Computed values

When the reaction SiH(OSiH3)(SiH3)-SiH3 + HF2⁻ (Si-Si cleavage, aqueous, Si native oxide cluster model) (associative pathway, 3 additional explicit waters, etchant concentration 1 mol/L) is calculated with B3LYP-D4/C-PCM (remark: this method missed its lab check), the Gibbs energy rise at 25 °C (between the two points that set ωB97M-V's barrier) is 90.1 kJ/mol. When Si-O bond breaking by acid hydrolysis (H3O⁺, aqueous) in the Si(OSiH3)F2-OSiH3 cluster model of SiO2 (associative pathway, 4 additional explicit waters, etchant concentration 1 mol/L) is calculated with B3LYP-D4/C-PCM (remark: this method missed its lab check; probably too high, as the hydronium must stay beside the bond), the Gibbs energy rise at 25 °C (between the two points that set ωB97M-V's barrier) is 67.7 kJ/mol.